ZnEt2 adsorbed on fluorinated rutile GeO2(110), with 5.6 terminal F and 5.6 bridging F per nm², coverage 0.93 per nm², intact; r2SCAN+rVV10 (remark: the gap nearly closes, so it's sensitive to the cell and method); minimum Zn-F distance between adsorbate Zn and surface F: 2.03 angstrom; largest change in Zn-C bond length on adsorption: 0.100 angstrom; largest adsorption-induced change in C-C bond length: -0.031 angstrom